Simulation summary

PbZrO3 (Pnma, orthorhombic)
functional: GGA-PBEsol
remark: doubtful: it includes the strain energy of another functional's geometry
total energy with respect to the Pm-3m structure: -39.06 meV/atom

tetragonal perovskite PbTiO3
functional: GGA-PBE
total energy with respect to the Pm-3m structure: -43.78 meV/atom